Simulation summary

Q: What does r2SCAN+rVV10//rev-vdW-DF2 give for SiCl2F* → SiClF* + Cl* on Co/Si-terminated CoSi2(110) (remark: the same calculation in rev-vdW-DF2 missed its lab check)?
A: The activation energy (Ea) relative to the adsorbed reactant state is 0.12 eV.

Q: What does rev-vdW-DF2 give for Sc in place of one Ta atom 0.9 Å below the N-terminated ε-TaN(10-11) surface?
A: The height of Sc relative to the top atomic plane of the clean surface is -0.71 angstrom, the Sc displacement from the ideal lattice site is 0.17 angstrom, the shortest Sc–N distance is 2.12 angstrom, the shortest Sc–Ta distance is 3.01 angstrom, the Bader charge on Sc is 1.59 e and the max. host atom displacement is 0.21 angstrom.

Q: What does optB88-vdW//rev-vdW-DF2 give for Si3H8* on Si-terminated C54-TiSi2(111) with 1.7 preadsorbed C6H6* per nm² (slab cell with a surface area of 1.82 nm²) (remark: the same calculation in rev-vdW-DF2 missed its lab check on clean surfaces; a pose with a barely broken bond is lower; an adsorbed state may be short-lived; it may split as it lands; the clean surface's cell may differ in width; it binds differently on the clean surface)?
A: The adsorption energy difference from the bare surface (positive if weaker) is -0.05 eV.

Q: What does DFT-HSE06 give for a Si atom (bonded to 2 Si at 2.33 to 2.35 Å and 1 Ge at 2.38 Å; 2.6 Å from the defect's centre; 4.5 Å into the Si0.75Ge0.25 from the Si0.75Ge0.25/SiO2 interface at the channel's upper face) at a Si vacancy with added 3 H (charge 0; spin moment 1 μB; 2.9 Å into the Si0.75Ge0.25 from the Si0.75Ge0.25/SiO2 interface at the channel's upper face) in a stack of HfO2 with an interfacial layer of SiO2 on Si0.75Ge0.25(001) strained to match silicon (remark: one small model of the interface; the alloy is an ordered stand-in)?
A: The ground-state IAO charge of Si is -0.02 e.

Q: What does HISS give for carbon substituting for oxygen together with added hydrogen near the amorphous SiO2/amorphous InGaZnO4 interface (z = 1.2 Å into amorphous SiO2, with z = 0 at interface 1) (remark: one site in one model; includes a wider rearrangement of the stack; an unsure charge correction; the passivant doesn't stay bonded at the defect; the defect moves or rebonds away from this site; not checked against measurements)?
A: The binding energy of H relative to a free H atom (positive if bound), charge state +4 before and after binding is 1.96 eV.

Task: estimate the r2SCAN molecular dynamics result for a recoil event initiated on the antimony sublattice of GaSb in F-43m ([0.17 -1 0.01] recoil in a 144-atom cell at 0 K, 4-fold Ga coordination, launched 48° from the vector to a bonded neighbour, initial line of flight passing 1.8 Å from the Ga atom 4.8 Å ahead) (remark: not checked against measurements; from the kinematics of one head-on collision with a free atom).
Answer: kinematic threshold energy Eth of incident Xe ions for any lasting lattice damage 15.0 eV and electron beam energy threshold for any lasting displacement damage 543 keV

Task: estimate the r2SCAN on HSE06 geometries result for a complex of a Si-on-C antisite defect and Ti at the Si position (SiC–TiSi) in 4H-SiC (4H, charge state +1, spin 1/2, kk configuration on C and Si sites, near-C3v point group).
Answer: integrated spin density summed over all C sites 0.33 electrons, integrated spin density summed over all Si sites 0.48 electrons and integrated spin density summed over all Ti sites 0.19 electrons

Task: estimate the ωB97M-V/SMD//B3LYP-D4 with 12 explicit outer waters result for [Pt(OH)4(H2O)2](aq) + C2H2O4 ⇌ [Pt(C2O4)(OH)2(H2O)2](aq) + 2 H2O (ligand, in any protonation state: oxalate) (remark: not checked against measurements, and ωB97M-V/SMD's mean absolute error on binding constants is 2.5 log units).
Answer: decimal logarithm of the equilibrium constant K at 25 °C 7.2 and ΔrG° at 25 °C -41.3 kJ mol⁻¹

Q: What does r2SCAN + one-dimensional multiphonon theory with HSE06 coupling give for Co at the In position (CoIn) in bixbyite In2O3 in Ia-3 (In site with 6 O ligands, mean bond length 2.18 Å, net spin moment 1 μB when the charge is +1 and 2 μB when it is 0, metastable geometry at charge 0) (remark: a lower electronic state was found; other routes probably dominate; depends on where the coupling is taken; such values missed their lab check badly, and real capture can be far faster)?
A: The direct MPE electron capture cross section at 300 K (initial charge +1) is 1.6e-15 cm².

Q: What does HSE06 on r2SCAN+rVV10 geometries give for Ca-substituted polar orthorhombic HfO2 with Ca on 3.12% of cation sites, having compensating vacancies on 1.56% and uncompensated vacancies on 3.12% of its O sites (zero external stress, single Hf31CaO61 SQS cell, lowest-lying free (unconstrained) switching path found, 32-f.u. cell) (remark: the saddle is unconfirmed)?
A: The calculated band gap (at the transition state) is 2.39 eV.

Task: estimate the TASK on r2SCAN geometries result for Zn2SnO4 (P4122) with Ge/(Ge+Zn) = 3.12% (7.7×10²⁰ cm⁻³) (periodic supercell, dopant charge state q = 0, site next to 6 O, undoped r2SCAN cell parameters, site point group 2, SOC not included) (remark: the same calculation in HSE06 missed its lab check; another form is close in energy, and other methods may prefer it).
Answer: optical effective mass of electrons m*_opt 0.477 m_e and plasma energy Ep without background dielectric screening 2.11 eV

Q: What does DFT-r2SCAN give for BaZrO3 in Pm-3m (cubic perovskite, uniaxial tension along [111], lateral stresses relaxed) (remark: past the first instability in r2SCAN)?
A: The ε_trans along [1-10] at ε_axial = +7.5% is -1.9 %, the ε_trans along [1-10] at ε_axial = +10% is -2.4 %, the ε_trans along [1-10] at ε_axial = +12.5% is -2.9 %, the ε_trans along [1-10] at ε_axial = +15% is -3.4 %, the ε_trans along [1-10] at ε_axial = +17.5% is -3.9 % and the ε_trans along [1-10] at ε_axial = +20% is -4.3 %.

Q: What does HSE06 on r2SCAN+rVV10 geometries give for a bilayer of H-WSeTe (Te-W-Se from the bottom) on H-WSeTe (Se-W-Te from the bottom) in AbA BaB stacking (stacking listed bottom to top, anions in uppercase) (remark: not checked against measurements)?
A: The vacuum-aligned VBM at K (upper-side vacuum) is -5.593 eV, the layer-projected weight of the valence band maximum (VBM) on layer 1 from the bottom is 50 %, the layer-projected weight of the valence band maximum (VBM) on layer 2 from the bottom is 50 %, the E_CBM(0.58 Γ→K) − E_vac (top side) is -3.966 eV, the layer-resolved CBM weight (layer 1, numbered bottom to top) is 50 % and the layer-resolved CBM weight (layer 2, numbered bottom to top) is 50 %.

Task: estimate the DFT-HSE06 result for an O vacancy in amorphous In-W-Zn oxide (In:W:Zn = 3:1:2) (mean over 5 sites with 2 In + 2 Zn around the O site) (remark: a learned potential made the glass; probably too shallow; leaves out levels buried in the valence band; some of its traps are shallow in r2SCAN, and may ionise in a larger cell).
Answer: filled Kohn-Sham defect level relative to the conduction band minimum, charge 0 -1.97 eV

Q: What does DFT-r2SCAN give for BaTiO3 in P4mm (tetragonal perovskite, shear loading on (011) toward [100] with all other stresses fully relaxed) (remark: not checked against measurements; in r2SCAN the structure is unstable, or nearly so, even before it's strained; earlier instabilities weren't tested)?
A: The engineering shear strain at peak shear stress is 15.8 %.

Q: What does DD-PBE0 on HSE06 geometries give for a complex of Al at the Y position and Ca at the Y position (AlY–CaY) in cubic Y2O3 (charge 0, spin 1/2, on the Y site with 6 O at a mean 2.28 Å and the Y site with 6 O at a mean 2.28 Å, about C1 symmetry, nucleus: Y with 6 O at 2.22 to 2.40 Å, 2.22 Å from the atom with the most spin) (remark: a lower, rearranged state exists)?
A: The N↑ − N↓ in the atom's Voronoi cell is -0.014 electrons.

Q: What does optB88-vdW//rev-vdW-DF2 give for PtF6 adsorbed on Si-terminated PtSi(011) (axes b < a < c) precovered with 17.7 Pt per nm² (slab cell with a surface area of 1.58 nm²) (remark: the same calculation in rev-vdW-DF2 missed its lab check on clean surfaces)?
A: The adsorption energy E_ads (negative = bound) is -4.04 eV.

Q: What does PBEsol + non-self-consistent spin-orbit coupling on rescaled r2SCAN geometries give for a free-standing 1.47 nm thick (0001) film of Ta2N in P-3m1 (9 atomic layers, both faces Ta-terminated and cut 1.26 Å above the next N layer, 300 K, current along [11-20]) (remark: not checked against measurements)?
A: The ballistic conductance per unit width is 9.50 G₀/nm, the ballistic conductance per unit area is 0.503 ×10¹⁵ S/m², the ballistic conductance per unit area normalised by its bulk value is 0.768 and the relative conductivity σ/σ_bulk (constant-τ approximation, same τ for both) is 0.541.

Q: What does transition-state theory on HSE06-D3(BJ)//r2SCAN+rVV10 with a ωB97M-V cluster correction give for the reaction O-SnMe3* + H2O → O-SnMe2(OH)* + CH4 (co-reactant's ligand exchange; following O-H* + SnMe4 → O-SnMe3* + CH4; the grafted Sn is bonded to one O of the surface) on α-cristobalite SiO2(101) with 4.9 single silanols per nm² (1.63 nm² cell) (remark: r2SCAN+rVV10 missed its lab check on barriers)?
A: The lg(k/s⁻¹) for passage over the barrier from the adsorbed state at 300 °C is -0.9 and the lg(k/s⁻¹) for passage over the barrier from the adsorbed state at 400 °C is 1.2.

Task: estimate the PBEsol on HSE06 geometries result for a complex of a Si-on-Hf antisite defect and a Hf vacancy defect (SiHf–VHf) in HfSiO4 in I4_1/amd (charge 0, spin 1, about C1 symmetry, nucleus: Si with 4 O at 1.61 to 1.70 Å, 1.7 Å from the atom with the most spin).
Answer: N↑ − N↓ in the atom's Voronoi cell -0.005 electrons

Q: What does r2SCAN+rVV10//rev-vdW-DF2 give for HCHO coadsorbed with EtCp on Ru(0001) (EtCp preadsorbed at 1.9 nm⁻²) (slab cell with a surface area of 1.59 nm²) (remark: the same calculation in rev-vdW-DF2 missed its lab check on clean surfaces; the clean surface's cell may differ in width)?
A: The adsorption energy difference from the bare surface (positive if weaker) is -0.03 eV.

Q: What does DFT-HSE06 give for an O vacancy holding one H (charge 0; as H on metal; the missing O was bonded to 1 Ga and 2 Zn; nearest metals Zn at 1.6 Å, Zn at 1.8 Å, Ga at 2.2 Å, Zn at 3.3 Å and Ga at 3.3 Å) in low-density amorphous InGaZnO4 (5.53 g/cm³) (remark: not checked against measurements; a learned potential made the glass)?
A: The relative energy referenced to the average of the two adjacent charge states (if positive, not stable at any Fermi level) is 1.18 eV.

Task: estimate the HSE06 on r2SCAN geometries result for cerium-doped α-Ga2O3 (R-3c), 3.12% Ga-site substitution, 1.3×10²¹ cm⁻³ (without spin-orbit coupling, periodic arrangement of neutral dopant atoms, undoped bulk r2SCAN cell dimensions) (remark: not checked against measurements).
Answer: CB velocity ratio (doped/undoped, corrected for zone folding, at the EF expected for 1 e⁻ per dopant) 1, retained spectral weight (unfolded conduction band, at the level for 1 electron/dopant) 94 %, Ce-derived fraction of the conduction band (CB) at the nominal Fermi level for one electron per impurity 0.5 % and host CB weight on the substitution site before doping (at EF for one electron per dopant) 1.6 %

Task: estimate the r2SCAN+rVV10 result for Ag substituting for Cu at the coincidence interface of Al-terminated θ-CuAl2(001) with two sheets of graphene (one solute atom per 1.08 nm², matched at 3:20 surface cells, rotated by 15°, graphene strained by 3.5% and -0.4%) (remark: not checked against measurements; an idealized interface, with no sites tried inside the graphene).
Answer: lowest segregation energy, referenced to a substitutional site in bulk CuAl2 (negative values favour segregation) -0.43 eV

Task: estimate the DD-RSH-CAM result for a Pd interstitial (Pd_i) in rhombohedral Bi2Se3 in R-3m.
Answer: minimum Pd–Se interatomic distance in charge state +2 2.69 angstrom, minimum Pd–Se interatomic distance in charge state +1 2.69 angstrom and minimum Pd–Se interatomic distance in charge state 0 2.55 angstrom

Q: What does r2SCAN ΔSCF on r2SCAN+rVV10 geometries give for an N atom (bonded to 2 C and Hf, and to Si of the surface) of intact adsorbed HfCp(NMe2)3 on p(2×2) asymmetric-dimer phase of clean Si0.5Ge0.5(100) (areal coverage of 0.82 per square nanometer) (remark: its lab check passed, but had no case like this; one random arrangement of the alloy; partly dissociated, with a bond stretched by over 18%; at best metastable, as a reacted form is lower)?
A: The N 1s BE (vs. E_vac of the adsorbate-free surface, one-point calibration to experiment) is 404.05 eV.

Q: What does rev-vdW-DF2 give for the reaction cyclo[CH(SiI)CHCHCHCH]* → cyclo[CH(Si)CHCHCHCH]* + I* on Ni/Si-terminated NiSi(010) (axes b < a < c) (remark: the saddle has no imaginary mode on a rigid slab)?
A: The dTS(I-Si), breaking bond is 3.23 angstrom, the net Bader charge of the adsorbate at the transition state is -1.32 e and the ZPE(TS) − ZPE(reactant state) is -0.03 eV.

Task: estimate the DFT-HSE06 result for I on S's site in galena (PbS) in Fm-3m (remark: a further charge may be stable; this method missed its lab check).
Answer: most positive stable charge 1 e and lowest thermodynamically stable charge state 0.00 e

Task: estimate the r2SCAN+rVV10 on rescaled r2SCAN geometries result for a C interstitial (C_i) in ZrB2 in P6/mmm (ground-state site, C–B coordination number 2, carbon uptake from CH4 with H2 evolution) (remark: not checked against measurements).
Answer: solution energy without ZPE correction 5.77 eV and impurity solution energy after r2SCAN zero-point correction 5.25 eV

Task: estimate the LAK on r2SCAN geometries result for an O atom (of a hydroxyl; neighbours Zn at 1.97 Å (which has 4 O), Zn at 2.13 Å (4 O), In at 2.30 Å (5 O); H at 1.006 Å; 1.01 Å from the defect) at interstitial H (charge -1; as a hydroxyl; nearest metals Zn at 2.3 Å, Zn at 2.3 Å, Zn at 2.5 Å, Zn at 2.5 Å and In at 2.6 Å) in amorphous In-Zn oxide (In:Zn = 1:5) (remark: such values missed their lab check; a learned potential made the glass; it may ionize in a larger cell; metals trap two of the electrons, and in HSE06 such forms are almost never as stable as charge +1).
Answer: ¹⁷O quadrupole coupling constant (C_Q) -3.91 MHz and quadrupolar asymmetry parameter ηQ 0.30

Q: What does optB88-vdW//rev-vdW-DF2 give for the reaction CNH* → NH* + C* on Al-terminated D023-ZrAl3(110) (remark: not checked against measurements)?
A: The reaction energy for separately adsorbed reactants and products is -1.19 eV.

Q: What does r2SCAN+rVV10 give for the band of the bend of OH bonded to two Hf (the 3rd highest in wavenumber of 6 such; one mode per cell) at the reacting site before the step O-H* + O-HfCl3* → (O)2HfCl2* + HCl (earlier: HfCl4 binds at O-H and loses Cl as HCl) on amorphous HfO2 with 6.7 OH per nm² (1.2 nm² cell) (remark: not checked against measurements; one small patch, and a learned potential made the glass)?
A: The IR intensity per cell with the field normal to the surface is 54 km/mol.